Computed values

compound; space group; case; functional; remark; result
a-Al2O3 (7.2 OH/nm²); -; "C atom (bonded to 3 H and O; C-O 1.47 Å; one of 2 alike) of intact adsorbed SiPh(OMe)3, adsorbate coverage of 0.45 per nm²"; r2SCAN+rVV10; "one small patch, and a learned potential made the glass; the surface is metastable, as it has a lower form"; "d(C–H) 1.09 angstrom; vertical distance above the highest heavy atom of the adsorbate-free surface 0.7 angstrom"
solute N atom at the [1-10] symmetric tilt CSL boundary Σ19(331) in FCC Cu; -; best interstitial site found, one segregated atom per 1.11 nm² of boundary plane; r2SCAN meta-GGA; this method missed its lab check; solute binding energy relative to an interstitial site in bulk Cu, negative if bound -0.70 eV
capacitor at V = 0 (film: wurtzite Al0.67Sc0.33N (0001), both electrodes: TiN (111) with Ti termination); -; 8 cation planes thick, ordered alloy with zigzag chains of the rarer cation, rock-salt TiN strained to fit the film, abrupt single-domain model, with Al in place of all the outermost cations at its top interface, polarized toward the top interface; HSE06 band edges on the r2SCAN+rVV10 line-up; "this method missed its lab check; the electrode is strained by up to 5.6%"; "conduction-band offset from the electrode Fermi level (P away from the interface) 0.94 eV; electron barrier Φe at the interface with positive bound polarization charge 2.05 eV; Φp (P pointing away from the interface) 3.31 eV; EF − EV at the interface that the polarisation points towards 2.19 eV"
(101)-oriented alpha-cristobalite SiO2 with a silanol number of 4.9 OH/nm2 (all single silanols); -; "reaction O-AlH2(NEtMe2)* + NH3 → O-AlH(NH2)(NEtMe2)* + H2 (co-reactant's ligand exchange; following O-H* + AlH3(NEtMe2) → O-AlH2(NEtMe2)* + H2; the grafted Al is bonded to one O of the surface), 1.63 nm² surface cell"; r2SCAN+rVV10; -; lower bound on the imaginary barrier frequency ω‡ 218 1/cm
gaseous BH(NHMe)2; -; name: bis(methylamino)borane; binary-encounter-Bethe (BEB) theory on G0W0 levels//ωB97X-D3(BJ); not checked against measurements; electron energy E_max at peak ionization cross section 74 eV
non-crystalline Nb2O5; -; reaction Nb-O + CH3OH → Nb-OCH3 + H-O of one molecule with one Nb-O bond, one representative site, d(Nb–O) = 2.05 Å, ∠Nb–O–Nb = 110°, attacked Nb bound to 7 O, leaving O to 2 Nb; transition-state theory on r2SCAN+rVV10; "not checked against measurements; a learned potential made the glass; other bonds change too; the search is unsure in glasses with a metal; includes the molecule's move from another atom, where it may react more easily; the attacked bond doesn't fully break; no tunnelling or back reaction"; "base-10 logarithm of the unimolecular rate constant in s⁻¹ for reaction of the pre-reactive complex at 400 °C 2.9; base-10 logarithm of the unimolecular rate constant in s⁻¹ for reaction of the pre-reactive complex at 900 °C 6.9"
InGaZnO4 in a low-density amorphous state at 5.53 g/cm³; -; "In atom (neighbours O at 2.09, 2.10, 2.23 and 2.31 Å; nearest metal In at 3.10 Å; 1.72 Å from the defect) with the most spin in its sphere at an O vacancy holding one H (charge 0; as H on metal; the missing O was bonded to 2 In and 1 Ga; nearest metals In at 1.7 Å, In at 2.1 Å, Ga at 2.9 Å, Zn at 3.0 Å and Ga at 3.1 Å)"; r2SCAN meta-GGA; "not checked against measurements; a learned potential made the glass; it may ionize in a larger cell; this method's Ga and In couplings were 30 to 70% too small in two measured radicals; the isotropic part lacks core polarization; this form is never the stable one in HSE06"; "Fermi contact term for ¹¹⁵In 4449 MHz; ¹¹⁵In A-tensor principal value (smallest by absolute value) 4356 MHz; principal value of A(¹¹⁵In) with the second-largest magnitude 4360 MHz; strongest principal hyperfine coupling to the indium-115 nucleus 4631 MHz"
amorphous In-Ga oxide (In:Ga = 1:1); -; "In atom (bonded to 5 O; to 6 O without the defect; 2.41 Å from the defect) at an O vacancy holding one H (charge -1; as H on metal; the missing O was bonded to 3 In and 1 Ga; nearest metals Ga at 1.5 Å, In at 2.4 Å, In at 2.4 Å, In at 2.5 Å and Ga at 3.6 Å)"; r2SCAN meta-GGA; "such values missed their lab check, which had only other elements; a learned potential made the glass; it may ionize in a larger cell; metals trap two of the electrons, and in HSE06 such forms are almost never as stable as charge +1"; "¹¹⁵In C_Q 216 MHz; asymmetry parameter of the nuclear quadrupole interaction 0.39"
β-Si3N4(0001) surface terminated with 6.0 NH2 and 6.0 NH per nm²; -; "band of the rock of CH3 bonded to N (the 3rd highest in wavenumber of 3 such; 2 modes per cell) at the reacting site after the step N-Hf(NH2)(NMe2)2* + NH3 → N-Hf(NH2)2(NMe2)* + HNMe2 (earlier: Hf(NMe2)4 binds at N-H and loses NMe2 as HNMe2, then NH3 replaces the grafted group's NMe2 with NH2, releasing HNMe2), 1.5 nm² supercell"; rev-vdW-DF2; "such values missed their lab check in r2SCAN+rVV10; the product may have lower forms"; intensity-weighted harmonic frequency ΣI_iω_i/ΣI_i 1053 1/cm
bare 4H-SiC(11-20); -; "C atom (bonded to 3 H and Si; one of 3 alike) of intact adsorbed SiMe3(NMe2), coverage 0.93 per nm²"; PBEsol ΔSCF on r2SCAN+rVV10 geometries; "its lab check passed, but had no case like this; at best metastable, as a reacted form is lower"; "binding energy Eb of the carbon 1s level with respect to the vacuum level of the surface without adsorbates (calibrated to one measured line) 289.93 eV; ΔEB(C 1s) relative to the substrate line 1.83 eV"
ordered Sc0.125Al0.875N; Cm; Al-site Pb (PbAl), ordered alloy, Wyckoff position 2a, coordinated by 4 N at an average distance of 1.91 Å; HSE06 hybrid DFT; -; "nearest-neighbour Pb–N distance, charge state +1 2.09 angstrom; off-centre displacement of the Pb atom at charge +1 0.02 angstrom; nearest-neighbour Pb–N distance, charge state 0 2.19 angstrom; off-centre displacement of the Pb atom at charge 0 0.07 angstrom; nearest-neighbour Pb–N distance, charge state -1 2.26 angstrom; off-centre displacement of the Pb atom at charge -1 0.07 angstrom"
Ir(111)/wz-Al0.67Sc0.33N(0001)/Ir(111) heterostructure under short-circuit conditions; -; 8 cation planes thick, ordered alloy with zigzag chains of the rarer cation, fcc Ir strained to fit the film, abrupt single-domain model, polarized from bottom to top, with one N moved from the film's outermost layer into the electrode at the top interface, one per 55 Å², neutral cell, planes counted from the interface that the polarization points away from; r2SCAN+rVV10; not checked against measurements; "band shift due to the defect at cation plane 1, relative to EF -0.04 eV; band shift due to the defect at cation plane 2, relative to EF -0.11 eV; band shift due to the defect at cation plane 3, relative to EF -0.17 eV; band shift due to the defect at cation plane 4, relative to EF -0.26 eV; band shift due to the defect at cation plane 5, relative to EF -0.39 eV; band shift due to the defect at cation plane 6, relative to EF -0.40 eV"
ZrO2; Pca2_1; interstitial Au atom (Au_i); r2SCAN meta-GGA; this charge state isn't settled; "nearest-neighbour Au–O distance, charge state -4 2.42 angstrom; nearest-neighbour Au–O distance, charge state -5 2.46 angstrom"
hydroxylated (-111) surface of monoclinic HfO2 with 2.3 terminal and 2.3 bridging OH groups per nm²; -; "surface Hf atom (bonded to 6 O, and to O of the adsorbate; 1.6 Å below the adsorbate-free surface's top heavy atom) beside the adsorbed product of the step O-Sn(NMe2)3* + H2O → O-Sn(NMe2)2(OH)* + HNMe2 (earlier: Sn(NMe2)4 binds at O-H and loses NMe2 as HNMe2), adsorbate coverage of 0.76 per nm²"; r2SCAN ΔSCF on r2SCAN+rVV10 geometries; "its lab check passed, but had no case like this; its calibration, in a metal, may not carry over; the product may have lower forms; less sure for a transition metal in a compound"; binding energy Eb of the hafnium 4f7/2 level with respect to the vacuum level of the surface without adsorbates (calibrated to one measured line) 21.52 eV
third transition state in the aqueous cleavage of the Si-C bond of SiF3-CH2Cl (a cluster model of a low-k film, as made or after a plasma) by HF2⁻; -; "3 further explicit waters, etchant at 1 mol/L, associative path; at this point: Si-C breaks and 2 H transfers"; B3LYP-D4/C-PCM; -; "r(Si–C_leaving) 2.384 angstrom; imaginary-mode frequency νi (magnitude) 1113 1/cm"
clean W(110) + 21.2 H/nm²; -; recoil ejection of H from the surface, T = 0 K, cell area A = 0.85 nm², outward recoil ⊥ surface, outermost H bound to 2 substrate W atoms; r2SCAN+rVV10 on r2SCAN geometries; the same calculation in r2SCAN missed its lab check on differences between elements' cohesive energies; neutral H removal energy at frozen geometry 2.92 eV
the reaction MoH2Cp2* → MoHCp2* + H* on Mo(110) precovered with 4.6 H per nm²; -; 1.75 nm² cell; rev-vdW-DF2; this method missed its lab check on clean surfaces' barriers; difference in gas-referenced transition-state energy between the covered and clean surfaces (covered − clean) 0.12 eV
CCHCHCC on Si/Ti-terminated Ti5Si3(0001); -; -; RPBE//rev-vdW-DF2; the same calculation in rev-vdW-DF2 missed its lab check; E_form using CH4 gas and H2 gas as references 6.99 eV
aqueous acid attack by H3O⁺ on cluster-modeled AlN (Al(OH)2(H2O)-NHAl(OH)2(H2O)) with hydrolytic Al-N bond rupture; -; 3 additional explicit water molecules, 1 M etchant, hydrolysis; ωB97M-V/SMD//B3LYP-D4; "this method missed its lab check; includes the metal's uptake of water; the metal may hold too few waters; forms with a further bridge, which can be much lower, were left out"; ΔEel(separated reactants → product complex) -175.7 kJ mol⁻¹
gaseous TiCp(OH)2; -; name: (cyclopentadienyl)dihydroxotitanium; G0W0@ωB97X-D3(BJ)//ωB97X-D3(BJ); not checked against measurements; "vertical ionization energy from occupied level 7 (counted from the HOMO, degenerate levels as one) 13.4 eV; vertical ionization energy from occupied level 8 (counted from the HOMO, degenerate levels as one) 13.5 eV; vertical ionization energy from occupied level 9 (counted from the HOMO, degenerate levels as one) 14.0 eV; vertical ionization energy from occupied level 10 (counted from the HOMO, degenerate levels as one) 16.0 eV; vertical ionization energy from occupied level 11 (counted from the HOMO, degenerate levels as one) 17.8 eV; vertical ionization energy from occupied level 12 (counted from the HOMO, degenerate levels as one) 18.2 eV"
ordered Mg0.125Zn0.875Se; F-43m; interstitial Si atom (Si_i), ordered phase of the alloy; r2SCAN meta-GGA; "the spin is unsure; a lower state may be missing; the guest may have taken a host atom's site"; number of unpaired electrons (q = +4) 0.0
short-circuited TiN(111)/Hf0.5Zr0.5O2(001)/TiN(111) capacitor with a polar Pca2_1 film and Ti-terminated electrodes; -; film 8 cation planes thick, ordered alloy, rock-salt TiN strained in-plane to the film, abrupt one-domain model, polarization measured against cubic fluorite, W-for-metal substitution in the electrode's first plane at the top interface, polarization toward the top interface; r2SCAN+rVV10; not checked against measurements; film-center-to-bulk ratio of out-of-plane polarization 109 %
quartz-type GeO2; -; O-site S (SO), charge +1, spin 1/2, about C1 symmetry, nucleus: O with 2 Ge at 1.74 to 1.75 Å, 3.39 Å from the atom with the most spin; HSE06 hybrid DFT; a lower, rearranged state exists; "¹⁷O A_iso -4.53 MHz; ¹⁷O anisotropic hfi parameter (A∥ − a)/2 -1.85 MHz; CQ(¹⁷O) -7.43 MHz; nuclear quadrupole coupling asymmetry η 0.66; Voronoi spin population of the atom 0.013 electrons; atomic s spin population ρs (PAW sphere) 0.001 electrons"
added Sn atom in a-Si4O5N2; -; total cell charge 0, mean over cells of the lowest-energy site; DD-PBE0 on r2SCAN geometries; "not checked against measurements; a learned potential made the glass"; solution energy relative to a free tin atom -1.65 eV